Computed values

Within HSE06 + spin-orbit coupling, the AlGaAs (Al content 75%)–AlAsP (P content 6.25%) heterointerface, strained to Al$_{0.75}$Ga$_{0.25}$As (001) is found to have a CBO (AlAs$_{0.9375}$P$_{0.0625}$ − Al$_{0.75}$Ga$_{0.25}$As) of -0.173 eV, a VBO (Al$_{0.75}$Ga$_{0.25}$As − AlAs$_{0.9375}$P$_{0.0625}$) of 0.171 eV, a calculated band gap of Al$_{0.75}$Ga$_{0.25}$As of 1.98 eV and a calculated band gap of AlAs$_{0.9375}$P$_{0.0625}$ of 1.97 eV.
Within a dielectric-dependent hybrid + spin-orbit coupling, the Ba$_{0.5}$Pb$_{0.5}$Zr$_{0.25}$Hf$_{0.75}$O$_3$–SrZrO$_3$ heterointerface, strained to SrZrO$_3$ (001) (remark: this method failed a lab check: barrier for electrons) is found to have a CBO (SrZrO$_3$ − Ba$_{0.5}$Pb$_{0.5}$Zr$_{0.25}$Hf$_{0.75}$O$_3$) of 0.804 eV.
Al0.25Ga0.75As0.125Sb0.875/InAs0.6875Sb0.3125 on AlSb(001) was studied in HSE06 + spin-orbit coupling (remark: a layer has next to no gap), where its CBO (InAs$_{0.6875}$Sb$_{0.3125}$ − Al$_{0.25}$Ga$_{0.75}$As$_{0.125}$Sb$_{0.875}$) equals -0.834 eV, its VBO (Al$_{0.25}$Ga$_{0.75}$As$_{0.125}$Sb$_{0.875}$ − InAs$_{0.6875}$Sb$_{0.3125}$) equals 0.163 eV and its calculated band gap of Al$_{0.25}$Ga$_{0.75}$As$_{0.125}$Sb$_{0.875}$ equals 0.676 eV.
the CdS–HgCdS (Hg content 68.75%) heterointerface, strained to ZnTe (001) was studied in HSE06 + spin-orbit coupling, where its CBO (Hg$_{0.6875}$Cd$_{0.3125}$S − CdS) equals -0.801 eV, its VBO (CdS − Hg$_{0.6875}$Cd$_{0.3125}$S) equals -0.438 eV, its calculated band gap of CdS equals 1.91 eV and its calculated band gap of Hg$_{0.6875}$Cd$_{0.3125}$S equals 0.674 eV.
Within HSE06 + spin-orbit coupling, CdTe/CdS0.0625Se0.0625Te0.875 on CdTe(001) is found to have a CBO (CdS$_{0.0625}$Se$_{0.0625}$Te$_{0.875}$ − CdTe) of -0.170 eV, a VBO (CdTe − CdS$_{0.0625}$Se$_{0.0625}$Te$_{0.875}$) of 0.0224 eV, a calculated band gap of CdTe of 1.27 eV and a calculated band gap of CdS$_{0.0625}$Se$_{0.0625}$Te$_{0.875}$ of 1.12 eV.
Within HSE06 + spin-orbit coupling, the InAlP (In content 18.75%)–AlP heterointerface, strained to AlP (001) is found to have a CBO (AlP − In$_{0.1875}$Al$_{0.8125}$P) of -0.0695 eV, a VBO (In$_{0.1875}$Al$_{0.8125}$P − AlP) of 0.199 eV, a calculated band gap of In$_{0.1875}$Al$_{0.8125}$P of 2.12 eV and a calculated band gap of AlP of 2.25 eV.
Within HSE06 + spin-orbit coupling, the GaSb–AlAsSb (Sb content 93.75%) heterointerface, strained to AlP$_{0.0625}$Sb$_{0.9375}$ (001) is found to have a CBO (AlAs$_{0.0625}$Sb$_{0.9375}$ − GaSb) of 0.449 eV, a VBO (GaSb − AlAs$_{0.0625}$Sb$_{0.9375}$) of 0.503 eV, a calculated band gap of GaSb of 0.568 eV and a calculated band gap of AlAs$_{0.0625}$Sb$_{0.9375}$ of 1.52 eV.
the GaAs–In$_{0.1875}$Al$_{0.3125}$Ga$_{0.5}$P heterointerface, strained to GaAs (001) was studied in HSE06 + spin-orbit coupling, where its CBO (In$_{0.1875}$Al$_{0.3125}$Ga$_{0.5}$P − GaAs) equals 0.0899 eV, its VBO (GaAs − In$_{0.1875}$Al$_{0.3125}$Ga$_{0.5}$P) equals 0.552 eV, its calculated band gap of GaAs equals 1.30 eV and its calculated band gap of In$_{0.1875}$Al$_{0.3125}$Ga$_{0.5}$P equals 1.95 eV.